First-principles data

With r2SCAN+rVV10, we obtain for Ni3Te2 (P21/m) a ΔHf of -0.2 eV/atom.